| Crystal | Space group | Case | Method | Remark | Surface formation energy [J m⁻²] |
|---|---|---|---|---|---|
| CdGaSbTe | Pca21 | (320) surface | r2SCAN+rVV10 | - | 0.45 |
| (010) Fe3Co7 surface | #12 | - | r2SCAN+rVV10 | - | 2.86 |
| FeCo6Ga5 | Cmmm | (010) surface | r2SCAN | - | 1.46 |
| (102) BaNi2P2 surface | #139 | no spin | r2SCAN | - | 0.79 |
| (101) Pd5AlSb surface | #123 | - | r2SCAN | - | 1.37 |
| Ba4PdO6 | R-3c | (01-12) surface | r2SCAN | - | 0.89 |
| (111) Ba5Ir6O18 surface | #204 | - | r2SCAN | perhaps lowered by a distortion | 0.82 |
| (010) Ca3ZnAl surface | #63 | - | r2SCAN+rVV10 | - | 0.58 |
| (201) SrTi2O5 surface | #5 | - | r2SCAN | - | 1.02 |
| (131) Pt3GaB surface | #63 | - | r2SCAN | - | 1.20 |
| (131) Sc2Pt4Al3 surface | #64 | - | r2SCAN | - | 1.67 |
| PbAl2Te4 | P4/nbm | (100) surface | r2SCAN+rVV10 | - | 0.25 |